Simulation summary

1. CdSnPAs (I212121, #24), -1% biaxial strain in the (100) plane: N12 (remark: without LO-TO splitting) highest zone-center phonon frequency 331 cm⁻¹
2. ruthenium niobium nitride Ru3NbN4 (Pm-3m, #221): GAM (remark: doubtful: the cell is unstable against strain in DFT) elastic constant C11 417.3 GPa, elastic constant C12 176.6 GPa, elastic constant C44 -39.96 GPa
3. ordered Sn0.5Si0.5S0.5Se1.5 (P3m1, #156): SCAN (remark: doubtful: it includes the strain energy of another functional's geometry) formation energy -0.34 eV per atom
4. ordered Cd0.5Hg0.5S0.5Te0.5 (Pmm2, #25), -0.8% biaxial strain in the (001) plane: PBEsol0 (remark: doubtful: the run may have ended in a false, metastable or unconverged electronic or spin state) calculated band gap 0.21 eV
5. ordered Hf0.5Zr0.5O2 (Pmn21, #31), -1.5% uniaxial strain along [100]: DFT-r2SCAN longest distance from Hf to its first shell of neighbours 2.545 Å, mean transverse strain 0.377 %
6. Nb4Ru (R-3m): HISS elastic Debye temperature 367.9 K [measured: Nb0.8Ru0.2 (alloy, Im-3m): Debye temperature = 330 K]
7. ordered Mo0.5W1.5Ta (P2/m, #10): r2SCAN+SOC formation energy -0.08 eV per atom
8. ordered Mg0.75Cd0.25O (C2/m, #12): PET-MAD-S 1.6 (machine-learned potential) bulk modulus 148 GPa
9. MgCd2ZnSe4 (R3m): MACE-MPA-0 (machine-learned potential) volume 27.8 Å³ per atom
10. strontium ruthenium phosphide SrRu2P2 (I4/mmm, #139): DFT-r2SCAN formation energy -1.05 eV per atom
11. potassium lanthanum indium iodide KLaIn2I6 (R3, #146): DFT-HSE06 calculated band gap 3.18 eV
12. Ba4Au intermetallic (Pm-3m, #221): DFT-r2SCAN (remark: doubtful) electron-phonon coupling constant λ 0.131, electrons' mean free path at 300 K 12.08 nm
13. Sc4SnN2S (P-6m2, #187): PET-MAD-S 1.6 (machine-learned potential) shear modulus (Hill average) 94.18 GPa, Young's modulus (Hill average) 223.4 GPa, elastic constant C11 238.0 GPa, elastic constant C12 58.42 GPa, elastic constant C13 53.77 GPa, elastic constant C33 260.4 GPa
14. ZnInAsSe (R3m), +1% biaxial strain in the (0001) plane, other dimensions held: DFT-r2SCAN energy relative to the unstrained cell 2.090 meV/atom, mean in-plane stress, positive in tension 1.357 GPa
15. TiNb2CoIr2Al6 (Cmmm, #65): DFT-PBEsol volume 14.4 Å³ per atom
16. K2TlAsBr6 (R3, #146), on the lattice of K2TlAsCl6: DFT-PBEsol (remark: doubtful) static dielectric constant 15.7
17. ordered In0.75Al0.25Bi (P-43m, #215): PET-OMat-S+D3(BJ) (machine-learned potential) formation energy 0.14 eV per atom
18. ordered CaHf0.5Zr0.5Sb0.5P1.5 (Pm, #6), -0.5% biaxial strain in the (001) plane: PET-MAD-S 1.6 (machine-learned potential) volume 22.6 Å³ per atom
19. CdGaSbSe (R3m, #160): DFT-HSE06 calculated smallest direct gap 0.888 eV
20. silver platinum arsenide AgPtAs (F-43m, #216): DFT-r2SCAN lowest optical phonon at the zone centre (negative if imaginary) 121.9 cm⁻¹
21. strontium yttrium selenide SrY2Se4 (Fd-3m, #227): DFT-PBEsol mean electron effective mass 0.49 electron masses
22. SnPt2S4Se2 (P3m1, #156), +1.5% uniaxial strain along [1-100]: HSE06+D3(BJ) volume 19.4 Å³ per atom
23. HfZr2 intermetallic (P6/mmm, #191): r2SCAN+D3(BJ)-ATM volume 22.4 Å³ per atom
24. BaSrCaFeO5 (Imm2): DFT-PBEsol (remark: doubtful: the k-mesh, or the interpolation on it, may be too coarse) largest spin moment on one atom 2.248 μB